crystal & space group & system & theory & surface energy σ [J m⁻²] \\
\hline
hexagonal CrMoC2 & P-6m2 & (10-11) surface, non-spin-polarized & r2SCAN & 3.12 \\